HSEsol predicts that CI3F3Ge [C2/m] (on the lattice of CI3F3Si) has a computed bandgap energy of 2.55 eV.
LAK gives TaMoN2 [Pmma, orthorhombic] a DOS near E_F (about ±0.2 eV) of 0.451 states/eV per atom.
CAM-B3LYP gives MgCdBeSnS4 [I-4, tetragonal] a computed lowest direct bandgap of 4.719 eV.
DFT (LDA) predicts that a sheet of MoSn3Se8 (remark: not the ground state) has a total magnetic moment per atom of 0.05 μB/atom.